DFT results

[DFT (r2SCAN)] sigma-5 (210)[001] symmetric tilt grain boundary in fcc Rh with Cr impurity, energetically preferred site, 0.81 nm² of boundary area per solute atom: solute-to-nearest-Rh distance for the Cr solute = 2.28 angstrom, Bader charge of the Cr solute = 0.98 e, Hirshfeld magnetic moment of the Cr solute = 2.15 μ_B, V_Voronoi of the Cr solute = 13.6 Å^3